Calculated properties

crystal, space group, case, method, result, measured
Xe, P63/mmc, -, HISS, computed smallest valence-to-conduction band gap at the same k-point 7.856 eV, "Xe (solid, Fm-3m): band gap 9.32 eV (4.2 K, exciton absorption series limit)"
WCrO4, "P-1, no. 2", -, DFT-r2SCAN, highest spin magnetic moment among all atomic sites 2.823 Bohr magnetons, -
RbTiBr3, P63/mmc, -0.8% biaxial strain in the (11-20) plane, PET-OMat-S (machine-learned potential), average volume per atom 31.2 Å³/atom, -
Fe4LaCaGe4, "P4/mmm, no. 123", -, DFT-r2SCAN, length of lattice vector a 4.032 angstrom; unit cell dimension c 10.95 angstrom; ρ_calc 6.463 g cm⁻³; nearest-neighbor distance averaged over all atoms 2.599 angstrom, -
LaBiS, P4/nmm, -0.8% biaxial strain in the (001) plane, PET-OMat-S (machine-learned potential), average volume per atom 27.8 Å³/atom, -
RbIF, I4/mmm, on the lattice of CsIF, DFT-HSE06, computed smallest valence-to-conduction band gap at the same k-point 2.886 eV, -
InVHf2, "P4/mmm, no. 123", (001) in-plane biaxial strain of +1%, DFT-r2SCAN, perpendicular strain ε_⊥ along the (001) normal -1.396 %, -
TaSn2Sc3Ca3O14, "P321, no. 150", -, TPSS, computed band gap 3.23 eV, -
InSbH6, "Fm-3m, no. 225", -, PET-MAD-S 1.6 (machine-learned potential), average volume per atom 14.9 Å³/atom, -
Al4GaIr5, "P4/mmm, no. 123", -, rSCAN, DOS within ~0.2 eV of E_F 0.294 states/eV per atom, -
Al4In2PSb5, "Cm, no. 8", -, DFT-r2SCAN, average volume per atom 29.7 Å³/atom, -
AlGaCuPt, "F-43m, no. 216", -, SCAN, formation enthalpy -0.62 eV/atom, -